DFT results

HSE06 predicts that ScGe (P21/m) has a cell volume per atom of 19.0 Å^3/atom.
PBEsol predicts that tetragonal Ba3 S6 Ti2 (No. 139) (-0.5% biaxial strain parallel to (001)) has a cell volume per atom of 24.4 Å^3/atom.
PET-MAD-S 1.6 (machine-learned potential) gives YScCTe (P63mc) a formation energy of -1.09 eV per atom.
SevenNet-0 (machine-learned potential) predicts that cubic Fe1 Mo1 V2 (No. 225) has a cell volume per atom of 13.2 Å^3/atom.
MACE-MPA-0 (machine-learned potential) gives Zr2PbO2 (I4/mmm) a cell volume per atom of 16.2 Å^3/atom.
PET-OMat-S (machine-learned potential) predicts that tetragonal Ga1 I4 Li2 Na1 (No. 139) has a cell volume per atom of 32.2 Å^3/atom.
PBEsol gives tetragonal Cr1 Mg1 O6 Sr2 (No. 87) (remark: doubtful) a mh* (harmonic average over directions) of 1.665 mₑ, a Hill shear modulus of 62.57 GPa, a Young's modulus (Voigt–Reuss–Hill average) of 163.9 GPa, a Hill-averaged Poisson ratio of 0.310, an aggregate compressional wave velocity VP of 6.688 km/s and a polycrystalline shear wave velocity of 3.510 km/s.
PET-MAD-S 1.6 (machine-learned potential) predicts that Ba3NiO4 (I4/mmm) has an elastic stiffness c44 of 13.31 GPa, a Hill-averaged Poisson ratio of 0.338, an aggregate compressional wave velocity VP of 4.574 km/s, a polycrystalline shear wave velocity of 2.263 km/s and a θD from elastic constants of 292.5 K.